Computed values

## bare W(110) surface relative to amorphous SiO₂ with 4.1 OH nm⁻², initial uptake of bis(cyclopentadienyl)dimethylhafnium after the inhibitor (dimethylamino)trimethylsilane (100 Pa; a full layer wherever it stays), under 10 Pa of precursor
transition-state theory on optB88-vdW//r²SCAN+rVV10 (no better than guessing on published processes) results
remark: r2SCAN+rVV10 missed its lab check on sticking probabilities; first steps on ideal surfaces, not a film's selectivity; one patch of a glass that a learned potential made; the slab has a lower form; this approach missed its lab check on selectivity; uptake on SiO2 is rough; uptake on W(110) is rough
lg of the substrate-to-substrate uptake rate ratio, W(110) divided by SiO₂, T = 150 °C: 8.2